Calculated properties

[harmonic transition-state theory on optB88-vdW//rev-vdW-DF2] SiCl₂CH₃* → CH₃* + SiCl₂* on Cu(111) (remark: the same calculation in rev-vdW-DF2 missed its lab check on barriers): log10 of the forward rate constant in s⁻¹ at 200 °C = -1.2, log10 of the forward rate constant in s⁻¹ at 300 °C = 1.2, log10 of the forward rate constant in s⁻¹ at 400 °C = 2.8, log10 of the reverse rate coefficient in s⁻¹ per surface site at 300 °C, for unit coverages of the reacting species = 9.5
[TASK on r²SCAN geometries] GaN:Sn (P63mc, [Sn] = 2.7×10²¹ cm⁻³, 6.25% of Ga sites), periodic array of neutral dopants, at the undoped r2SCAN lattice, no spin-orbit coupling (remark: not checked against measurements): calculated energy gap of the pure host crystal = 2.987 eV
[optB86b-vdW] a 5-layer stack of WSe2 in AbA BcB CaC AcA CbC stacking, sites lettered from the bottom, anions in capitals (remark: not checked against measurements): interplanar spacing across the van der Waals gap between layers 1 and 2 from the bottom = 3.198 Å, interplanar spacing across the van der Waals gap between layers 2 and 3 from the bottom = 3.198 Å, interplanar spacing across the van der Waals gap between layers 3 and 4 from the bottom = 3.188 Å, interplanar spacing across the van der Waals gap between layers 4 and 5 from the bottom = 3.199 Å
[HSE06] c-silicon, Se_Si-V_Si, charge 0, spin 1, about C3v symmetry (remark: the ground state is unsure): spin population summed over all Se atoms = 0.02 electrons, spin population summed over all Si atoms = 1.98 electrons